| Compound | System | Method | Remark | Result |
|---|---|---|---|---|
| 2×1-reconstructed Si(100) surface with each dimer atom capped by a single hydrogen atom | reaction Si-H* + GaMe3 → Si-Me* + GaHMe2 (ligand's swap with surface hydrogen), 1.18 nm² cell | r²SCAN+rVV10 | its k-points omit Γ, so the gap may be too wide | lowest unoccupied eigenvalue of the final-state slab (E_vac = 0, any gas-phase product removed) -3.40 eV |
| H-covered Ge(111) with one adatom bound to each topmost Ge | etch step (*Ge)GeH3 + HCl(g) → *GeH + GeH3Cl(g) (HCl breaking the last Ge-Ge back bond), 1.25 nm² cell | r²SCAN+rVV10 | its k-points omit Γ, so the gap may be too wide | lowest unoccupied eigenvalue of the reacted slab, referenced to the vacuum level, with no gas-phase products present -3.20 eV |
| low-cristobalite SiO2(101) carrying 4.9 single (Q³) SiOH groups per 100 Å² | reaction O-H* + ZnMe2 → O-ZnMe* + CH4 (first ligand exchange), 1.63 nm² cell | HSE06-D3(BJ)//r²SCAN+rVV10 | - | lowest unoccupied eigenvalue of the final-state slab (E_vac = 0, any gas-phase product removed) -1.30 eV |
| OH/H-terminated Si0.5Ge0.5(100) (OH on Si and H on Ge in each dimer, alternating sides of the row) | etch step (*Ge)2(*GeH)Si(OH) + H2O(g) + H2O(g) → (*Ge)2Si(OH)2 + *GeH2 + H2O(g) (H2O breaking the Si-Ge dimer bond, with a second H2O as the proton's relay), at the Si that starts bonded to O at 1.66, Ge at 2.39, Ge at 2.39 and Ge at 2.46 Å, whose 2.46 Å bond breaks, 1.22 nm² cell | HSE06-D3(BJ)//r²SCAN+rVV10 | its k-points omit Γ, so the gap may be too wide; one random arrangement of the alloy | lowest unoccupied eigenvalue of the reacted slab, referenced to the vacuum level, with no gas-phase products present -3.28 eV |